DFT results

[r2SCAN meta-GGA] Si: silicon with 2 Cu and 1 H added, in charge state −1, structure 11902f: ΔE vs. initial structure = 0.49 eV
[PBEsol] SiC: 4H-SiC with 3 C removed, structure 284ddf: ΔE vs. initial structure = -0.77 eV
[PBEsol] HfO2: polar orthorhombic HfO2 with 1 N, 1 Y and 1 H added, and 1 Hf and 1 O removed, in charge state −1, structure e94ee3: ΔE vs. initial structure = -0.74 eV
[PBEsol] SiO2: α-quartz with 1 F, 2 Ge and 2 O added, and 2 Si removed, in charge state −1, structure 6d850d: ΔE vs. initial structure = -1.14 eV
[PBEsol] Al2O3: α-Al2O3 with 1 Hf, 2 O and 1 H added, and 1 Al removed, in charge state +2, structure 84e5d9: ΔE vs. initial structure = 0.76 eV
[r2SCAN meta-GGA] TiN: the TiN(001) surface with 1 N and 4 O added, structure 0e962f: ΔE vs. initial structure = -8.43 eV
[PBEsol] Ru: the Ru(0001) surface with 3 C and 1 O added, structure 7bca09: ΔE vs. initial structure = -0.28 eV
[PBEsol] GaN: GaN with 3 N removed, in charge state +2, structure f772fb: ΔE vs. initial structure = -0.28 eV
[r2SCAN meta-GGA] InP: InP with 2 N added, and 2 In and 1 P removed, structure 7103bf: ΔE vs. initial structure = -2.17 eV
[PBEsol] Ge: germanium with 1 B, 1 Sn and 2 H added, and 3 Ge removed, in charge state −1, structure 7bca14: ΔE vs. initial structure = 0.01 eV
[PBEsol] MoS2: monolayer MoS2 with 2 Mo and 1 Pd added, structure 09b375: ΔE vs. initial structure = -2.49 eV
[r2SCAN meta-GGA] AlN: AlN with 3 H added, in charge state +1, structure 7f8ff5: ΔE vs. initial structure = 0.36 eV